Calculated properties

Within r2SCAN+rVV10, the reaction GeH4(g) → GeH3* + H* (dissociative adsorption) at neighbouring atoms of two dimers in one row (bare Si and bare Si) on clean Si(001) 2×1 (2.36 nm² supercell) is found to have a Ge-Si distance at the transition state (a bond that the reaction forms) of 2.61 Å, a H-Si distance at the transition state (a bond that the reaction forms) of 1.83 Å, a Ge-H distance at the transition state (a bond that the reaction breaks) of 1.77 Å and a lower bound on the transition state's imaginary frequency of 443 cm-1.